With r²SCAN+rVV10, we obtain for CsIn2Sn2Br7 in No. 44 a band centre from the valence band top (filled shells, Sn 5s) of -5.93 eV, an electrons per atom (filled shells, Sn 5p) of 1.6, an electrons per atom (filled shells, Br 4p) of 5.4 and a band centre from the valence band top (filled shells, Br 4p) of -3.00 eV.